SrGeBr₆ (Fm-3m, cubic) by HISS -> isotropic Poisson ratio (VRH) 0.362
CaCoCu2 (R3m) by SOGGA -> enthalpy of formation 0.2 eV atom⁻¹
CuNi₄AlP (P4/mmm, tetragonal), on the lattice of PdNi4AlP by vdW-DF3-opt1 -> near-Fermi-level density of states (DOS, window half-width ≈ 0.2 eV) 0.446 states/eV per atom
HfTe₂S (P2₁/m, monoclinic) by r²SCAN+D3(BJ)-ATM -> atomic volume 26 Å³ per atom